Simulation summary

Compound, Method, Energy from the start [eV]
"Si: silicon with 1 C and 1 P added, and 3 Si removed, in charge state +1, structure 913f0f", PBEsol, 0.47
"SiO2: α-quartz with 3 C added, structure 59b8ef", PBEsol, -6.45
"HfO2: polar orthorhombic HfO2 with 1 Sr and 2 H added, and 1 Hf and 1 O removed, in charge state +1, structure 4bd2af", r²SCAN, -0.40
"GaN: GaN with 1 F, 1 N and 1 Si added, and 1 Ga removed, structure 418448", r²SCAN, -0.48
"InP: InP with 2 N added, and 2 In and 1 P removed, structure d153d9", PBEsol, -0.17
"Ru: the Ru(0001) surface with 1 C and 3 O added, structure d84ea3", PBEsol, -0.54
"BN: monolayer hexagonal BN with 3 Si added, structure c1fe82", PBEsol, -0.86
"AlN: AlN with 1 O and 2 Si added, and 2 Al removed, in charge state −2, structure faf9a9", PBEsol, -1.55
"C: diamond with 1 N, 2 Si and 1 H added, and 4 C removed, in charge state −1, structure 645117", PBEsol, -0.11
"Al2O3: α-Al2O3 with 1 Al and 1 H added, in charge state +2, structure 5631b4", r²SCAN, -0.44
"TiN: the TiN(001) surface with 1 C, 1 O and 2 H added, and 1 Ti removed, structure abe840", r²SCAN, -1.31
"Cu: the Cu(111) surface with 2 Si and 2 H added, structure 465629", PBEsol, -0.51
"SiC: 4H-SiC with 2 C added, structure a27456", PBEsol, -4.52
"MoSe2: monolayer MoSe2 with 1 Mo, 1 Ti and 1 H added, structure c5006e", PBEsol, 0.53